Simulation summary

At the strained cells' stresses (r2SCAN+rVV10) level, MoTe2 (space group R-3m) (temperature: 600, bands: hse06, carriers: electrons, doping: 19) shows a longitudinal (P-wave) modulus fed into AMSET of 68 GPa.
At the strained cells' stresses (r2SCAN) level, InSbO4 (space group P21/c) (temperature: 300, bands: hse06, carriers: electrons, doping: 19) shows a longitudinal (P-wave) modulus fed into AMSET of 311 GPa.